Ba2InGa7 [P-4m2], neutral O interstitial, 30-atom cell, from the pure elements by MACE-MPA-0 (machine-learned potential) → E_form -2.9 eV